DFT results

Q: What does HSE06 hybrid DFT give for Ag1 Au1 K2 Se2 (Amm2)?
A: The theoretical band gap Eg is 0.60 eV.

Task: estimate the AM05 result for a Ni atom occupying a Si lattice site (NiSi) in α-FeSi₂ (site fraction 1/16) (remark: doubtful: it includes the strain energy of another functional's geometry).
Answer: substitution energy 0.63 eV

Q: What does HSEsol give for the Ag4 Au1 In1 (11-20) surface (P3m1) (5.9 Å thick layer)?
A: The theoretical band gap Eg is 0.00 eV.

Task: estimate the r2SCAN meta-GGA result for a neutral O vacancy (VO) (next to 3 Mg and 3 Ni) in Mg2 Ni1 O3 (P-3m1) (54-site supercell).
Answer: maximum local spin moment 1.667 μ_B